Calculated properties

Within HSE06@PBE, La2O3 (#164) (-1.2% biaxial strain in the (10-10) plane) is found to have a calculated bandgap of 5.6 eV. Experimentally, unstrained La2O3 (P-3m1) has a band gap of 6.0 eV (indirect, approximate).
wurtzite AlN (#186) (+0.75% biaxial strain in the (0001) plane) was studied in HSE06@PBE, where its calculated bandgap equals 5.2 eV. As measured, unstrained AlN (adamantine, P63mc) has a band gap of 6.2 eV (300 K).
Co2O7SiW (#8) was studied in mBJ, where its calculated bandgap equals 2.7 eV.
Within SCC-DFTB (tight binding), Si-I is found to have a calculated bandgap of 1.3 eV. In experiments on it, the band gap is 1.1 eV (diamond structure, 0 K).
HfNb2O9Pb3 (#123) (at 10 GPa) was studied in DFT-PBE, where its calculated bandgap equals 0.0 eV.
Within GLLB-SC, an isolated sheet of Bi2Te3 is found to have a calculated bandgap of 1.8 eV.
An isolated sheet of Sb2Se2Te was studied in LAK, where its calculated bandgap equals 1.0 eV.
Ga5AlAs6 (P3m1) was studied in DFT-PBEsol, where its calculated bandgap equals 0.5 eV.
α-quartz-type CO2 (at 4 GPa) was studied in PBE0@PBE, where its calculated bandgap equals 9.4 eV.
CCrHfN (#8) was studied in revTPSS, where its calculated bandgap equals 0.0 eV.
An isolated sheet of SSn (on the lattice of SnSe) was studied in HSE06@PBE, where its calculated bandgap equals 1.9 eV.
Pb3HfSn2O9 (P4/mmm) was studied in DFT-PBE, where its calculated bandgap equals 1.7 eV.